Computed values

Calculations on the band of the Hf-N stretch of N bonded to two C and Hf (mixed with the N-C stretch of CH3 bonded to N; the lower in wavenumber of 2 such; one mode per cell) at the reacting site before the step O-H* + (O)2Hf(NEtMe)2* → (O)3Hf(NEtMe)* + HNEtMe (earlier: Hf(NEtMe)4 binds at O-H and loses NEtMe as HNEtMe, then the grafted group loses NEtMe as HNEtMe to another O-H) on amorphous SiO2 with 4.1 OH per nm² (1.5 nm² cell) with rev-vdW-DF2 (remark: one small patch, and a learned potential made the glass) yield a mean length of the bonds involved in the stretch of 2.027 Å.